Calculated properties

Q: What does DFT (PBEsol) give for Na3Fr2Br5 (#12)?
A: The Debye characteristic temperature from elastic data is 131.9 K.

Q: What does WC give for Mn substituting for Ag (site 1 of 2) in BeAg2SiSe4 (I-4) (25% Mn)?
A: The net spin magnetic moment per cell is 4.042 μB and the largest local magnetic moment (spin contribution) is 3.814 μB.

Task: estimate the MS1 result for Cu2Pd5Sb (#12).
Answer: density of electronic states g(E) within roughly 0.4 eV on either side of the Fermi level 0.446 states/eV per atom

Task: estimate the SevenNet-l3i5 (machine-learned potential) result for a P dopant on an As site (next to 6 Rh and 3 Sc) in RhScAs (#157) (1 in 9).
Answer: ΔE_sub -0.86 eV

Q: What does MACE-MPA-0 (machine-learned potential) give for a neutral Pd-site vacancy (4-fold site) in AuPd2AgO4 (#10) (24-atom cell, from the pure elements)?
A: The E_form is 1.91 eV.

Q: What does vdW-DF3-opt2 give for a neutral N-site vacancy in Zr4BN3 (#221) (32-atom cell, from the pure elements) (remark: doubtful: it includes the strain energy of another functional's geometry)?
A: The E_form is 3.83 eV.

Experimentally, CuInSe2 (I-42d) has a band gap of 1.02 eV (chalcopyrite, 300 K).
Task: estimate the r2SCAN0 result for chalcopyrite CuInSe2 (I-42d).
Answer: theoretical widest band gap in the vicinity of the Fermi level 1.574 eV and theoretical occupied-unoccupied gap 1.574 eV

Task: estimate the r2SCAN meta-GGA result for Ti2RhC (R-3m).
Answer: formation energy per atom -0.84 eV atom⁻¹